Calculated properties

According to DFT (r2SCAN), Hf$_2$NiPt in P2$_1$/m, No. 11 has a total DOS at the Fermi energy calculated with SOC of 0.53 per eV per atom and a binding energy per atom relative to free atoms (SOC included) of 6.30 eV/atom.
According to DFT (r2SCAN), YbGa$_4$ in I4/mmm, No. 139 has a Bader partial charge averaged over Yb sites of 1.40 e and a Bader partial charge averaged over Ga sites of -0.35 e.
At the DFT (r2SCAN) level, Mg$_2$MnNi$_3$ in P6$_3$/mmc, No. 194 (remark: metallic, and in good metals electrons carry most of the heat) shows a ratio of bulk modulus to shear modulus of 1.90, a longitudinal sound velocity of 5.92 km s⁻¹, a transverse sound velocity of 3.29 km s⁻¹, a mean sound velocity v$_m$ of 3.66 km s⁻¹, a θ$_D$ of 458 K and a minimum lattice thermal conductivity κ$_{min}$ of 1.2 W m-1 K-1.
At the hybrid DFT (HSE06) level, MnV$_4$O$_{12}$ in C2, No. 5 shows a largest magnitude of the magnetisation integrated over one Mn-centred atomic sphere of 2.54 μB.
At the r²SCAN+rVV10 level, Rb$_3$Sc$_2$PaS$_6$ in C2/m, No. 12 shows a Bader partial charge averaged over Rb sites of 0.78 e, a Bader partial charge averaged over Sc sites of 1.82 e, a Bader partial charge averaged over Pa sites of 2.17 e and a Bader partial charge averaged over S sites of -1.36 e.
According to DFT (r2SCAN), Mg4AgGa5 in P4/mmm has a heat of formation of -0.09 eV/atom.
At the DFT (r2SCAN) level, EuRh$_2$As$_2$ in I4/mmm, No. 139 shows a bulk elastic modulus of 85 GPa.
According to DFT (r2SCAN), La$_5$Pt$_4$Au in Immm, No. 71 has an interband part of Im ε(ω) at a photon energy of 3 eV of 7.7 and an interband part of Im ε(ω) at a photon energy of 5 eV of 5.7.
At the DFT (r2SCAN) level, TiNb$_2$Zn in P4mm, No. 99 shows a modulus of rigidity of 48.1 GPa, a Young's modulus of 129 GPa, a Poisson ratio of 0.34, a density of 7.41 g cm⁻³, a hydrostatic bulk modulus of 133 GPa and a universal anisotropy index A^U of 0.28.
According to DFT (r2SCAN), B2 thorium monoselenide has a Th 6d electron count per atom (filled states) of 2.9, a mean energy of the filled thorium 6d states measured from the Fermi level of -2.89 eV, a Th 5f electron count per atom (filled states) of 0.5, a mean energy of the filled thorium 5f states measured from the Fermi level of -2.56 eV, a Se 4p electron count per atom (filled states) of 4.3 and a mean energy of the filled selenium 4p states measured from the Fermi level of -4.76 eV.
At the r²SCAN+U level, RbPu2Br5 in I4/mcm shows an unsigned on-site spin magnetic moment (Pu, w/ SOC) of 5.40 μB and a net spin magnetic moment including spin–orbit interaction of 11.74 μB per formula unit.
According to r²SCAN + SOC, Ti$_2$CrNi$_9$ in P4/mmm, No. 123 has a Ti orbital moment for magnetization along the c axis of -0.003 μB and a Ti orbital moment for magnetization along the a axis of -0.003 μB.
At the DFT (r2SCAN) level, Ag$_2$AsS$_2$ in Pc, No. 7 shows a Bader partial charge averaged over Ag sites of 0.41 e, a Bader partial charge averaged over As sites of 0.54 e and a Bader partial charge averaged over S sites of -0.68 e.
At the r²SCAN+U level, Ce$_2$NCl$_3$ in Ibam, No. 72 shows a max. atomic-sphere spin moment m$_s$ of 0.94 μB and a stabilization energy of the best altermagnetic state over the best competing magnetic state of -0.1 meV per magnetic atom.
According to r²SCAN+U shifted to the HSE06 gap, Fr$_2$RbV$_3$F$_{12}$ in R$\bar{3}$, No. 148 has a direct absorption onset at α = 1 μm⁻¹ of 3.35 eV, a calculated absorption edge offset above E$_g$ of 0.00 eV, a direct absorption onset at α = 10 μm⁻¹ of 3.37 eV, an α$_{dir}$(589 nm) of 0.00 per μm and an ideal PCE at 0.5 μm absorber thickness (direct transitions only) of 0.9 %.
At the hybrid DFT (HSE06) level, C12H14O6 in C2221 shows a calculated energy gap of 5.06 eV.
According to DFT (r2SCAN), KLi$_4$Ag$_3$F$_{12}$ in Im$\bar{3}$, No. 204 has an unscreened Drude plasma frequency ħω_p of 0.13 eV, a first (lowest) plasmon energy of 4.37 eV, an onset of interband transitions of 2.63 eV, an optical transparency window width ΔE above the plasmon of 0.00 eV, a solar absorptance at zero transmittance of 89 % and a T$_{lum}$ (film thickness 10 nm) of 94 %.
At the r²SCAN+rVV10 level, Ca$_2$Au$_2$BiSb in Pm, No. 6 shows a calculated energy gap including spin-orbit interaction of 0.00 eV.
According to r²SCAN+rVV10, Ba$_2$AgO$_2$Br in R$\bar{3}$m, No. 166 has a mean Ag Bader volume of 32.0 Å³, a mean Ba Bader volume of 27.1 Å³, a mean O Bader volume of 17.3 Å³ and a mean Br Bader volume of 38.9 Å³.
At the DFT (r2SCAN) level, HfNi$_2$Zn in Fm$\bar{3}$m, No. 225 shows a real part ε$_1$ of the complex permittivity for 633 nm light of 3.3 and an imaginary part of the relative permittivity at 633 nm of 14.
At the r²SCAN+rVV10 level, Ba2LaInSe5 in Cmc21 shows a minimum In–Se interatomic distance of 2.53 angstrom, a minimum La–Se interatomic distance of 2.90 angstrom and a minimum Ba–Se interatomic distance of 3.28 angstrom.
At the DFT (r2SCAN) level, CsRb$_3$Mg$_2$Pb$_2$ in Pm, No. 6 shows a V$_{zz}$ at the Cs nucleus of -4.53 ×10²¹ V/m², a Cs-site field-gradient asymmetry parameter of 0.11, an unsigned quadrupole coupling constant (QCC) of Cs of 0.375 MHz, a highest NQR transition frequency for Cs of 0.080 MHz, a V$_{zz}$ at the Mg nucleus of -3.69 ×10²¹ V/m² and a Mg-site field-gradient asymmetry parameter of 0.13.
At the DFT (r2SCAN) level, Co$_{25}$Ni$_4$ in I$\bar{4}$3m, No. 217 shows a Bader partial charge averaged over Co sites of 0.01 e and a Bader partial charge averaged over Ni sites of -0.05 e.
At the r²SCAN+U level, NiV2Te2O10 in P-1 shows a ratio of bulk modulus to shear modulus of 1.21, a longitudinal sound velocity of 5.18 km s⁻¹, a transverse sound velocity of 3.24 km s⁻¹, a mean sound velocity v$_m$ of 3.57 km s⁻¹, a θ$_D$ of 466 K and a minimum lattice thermal conductivity κ$_{min}$ of 1.2 W m-1 K-1.
At the DFT (r2SCAN) level, Ba2AgTeO6 in Fm-3m shows a cell volume per atom of 14.6 A^3/atom.
According to DFT (r2SCAN), Sc$_3$Ag$_3$Au$_2$ in P$\bar{6}$2m, No. 189 has a Bader partial charge averaged over Sc sites of 1.64 e, a Bader partial charge averaged over Ag sites of -0.58 e and a Bader partial charge averaged over Au sites of -1.60 e.
According to DFT (r2SCAN), Hf2AlN MAX phase in P63/mmc has a Hf 5d electron count per atom (filled states) of 2.8, a mean energy of the filled hafnium 5d states measured from the Fermi level of -2.97 eV, an Al 3p electron count per atom (filled states) of 2.2, a mean energy of the filled aluminum 3p states measured from the Fermi level of -2.80 eV, a N 2p electron count per atom (filled states) of 4.0 and a mean energy of the filled nitrogen 2p states measured from the Fermi level of -5.77 eV.
According to DFT (r2SCAN), ScAlSi in Cmcm, No. 63 has a ρλ along the worst axis of 28.9 ×10⁻¹⁶ Ω m².
At the DFT (r2SCAN) level, RbAg$_2$PO$_4$ in I$\bar{4}$2m, No. 121 shows a mean Rb Bader volume of 21.7 Å³, a mean Ag Bader volume of 19.6 Å³, a mean P Bader volume of 2.9 Å³ and a mean O Bader volume of 14.0 Å³.
In the lab, HoSF (P4/nmm) shows a density of 7.46 g/cm³ (tetragonal PbFCl type, X-ray density). At the DFT (r2SCAN) level, PbFCl-type HoSF (remark: 4f levels left out) shows a convex hull distance ΔE$_{hull}$ of 0.0 meV per atom and a density of 7.56 g cm⁻³.
According to DFT (r2SCAN), Ti$_3$Fe$_5$P$_4$ in Pm, No. 6 has a bulk elastic modulus of 171 GPa.
At the r²SCAN+U shifted to the HSE06 gap level, BaMn$_2$O$_3$ in Immm, No. 71 shows a refractive index along the a axis at 589 nm of 2.10, a refractive index at 589 nm for light polarized along b of 2.08 and a refractive index n in the crystallographic c direction at λ = 589 nm of 2.12.